PET-OMAD-S (machine-learned potential) gives PbN3I [P21/m] a formation energy of 0.02 eV per atom. r2SCAN predicts that MgY2HfO6 [R-3] has a formation energy of -3.67 eV per atom. BEEF-vdW predicts that monoclinic Co3Au3In2 [Pm] (remark: doubtful: it includes the strain energy of another functional's geometry) has a formation energy of 0.21 eV per atom. MACE-MPA-0 (machine-learned potential) gives TaNbCo4 [P-3m1] (P-3m1 order with 62% unlike pairs) a formation energy of -0.19 eV per atom. r2SCAN gives rhombohedral RuCl2F6 [R-3] (remark: doubtful: it includes the strain energy of another functional's geometry) a formation energy of -1.41 eV per atom. HSE06 predicts that cubic TaCo [Pm-3m] (remark: not the ground state) has a formation energy of -0.40 eV per atom. PET-OMat-S (machine-learned potential) gives tetragonal SiTa [I-4m2] a formation energy of 0.14 eV per atom. PBEsol predicts that tetragonal MgLi2SiSe4 [I-42m] has a formation energy of -0.94 eV per atom. r2SCAN gives monoclinic Sn2Cd3SeTe4 [Cm] a formation energy of -0.35 eV per atom. vdW-DF2 gives CdBiO2F [P21/m] a formation energy of -1.69 eV per atom. mBEEF gives trigonal NbMo2SiC4 [P3m1] (P3m1 site ordering, fraction of unlike pairs = 10%) (remark: doubtful: it includes the strain energy of another functional's geometry) a formation energy of 0.30 eV per atom. HSE06 predicts that tetragonal BaAgPSe4 [I-4] has a formation energy of -0.77 eV per atom. MS0 gives orthorhombic Zr3Pd2Si3 [Cmcm] (remark: doubtful: it includes the strain energy of another functional's geometry) a formation energy of -0.95 eV per atom. PBEsol+D3(BJ) predicts that hexagonal Ga2TeSe [P-6m2] (remark: doubtful: it includes the strain energy of another functional's geometry) has a formation energy of -0.34 eV per atom. PET-OMat-S (machine-learned potential) predicts that tetragonal calcium disilicide [P42/mnm] has a formation energy of 0.35 eV per atom. In experiments on CaSi2 (R-3m), the formation enthalpy is -151 kJ/mol. rev-vdW-DF2 predicts that monoclinic Ga3B5N6Sb2 [Pm] has a formation energy of -0.05 eV per atom. SCAN gives trigonal CaCu2Te2 [P-3m1] (remark: doubtful: it includes the strain energy of another functional's geometry) a formation energy of -0.68 eV per atom. PET-OMat-S (machine-learned potential) gives hexagonal cobalt carbodiimide [P63/mmc] a formation energy of 0.19 eV per atom. PET-MAD-S 1.6 (machine-learned potential) gives rhombohedral CaIn2 [R-3m] a formation energy of -0.29 eV per atom. vdW-DF2 gives Mn2IrCo2CuAl2 [I222] (remark: doubtful: it includes the strain energy of another functional's geometry) a formation energy of -0.29 eV per atom. PBEsol predicts that ZrPtSi [P63mc] has a formation energy of -1.12 eV per atom. PET-OMat-S (machine-learned potential) gives MnPt7Si2 [I4/mmm] a formation energy of -0.59 eV per atom. GAM predicts that tetragonal Cs3TaSe4 [I-42m] has a formation energy of -0.90 eV per atom. MACE-MPA-0 (machine-learned potential) gives trigonal Hf3Ta2SbN6 [P3m1] a formation energy of -1.10 eV per atom.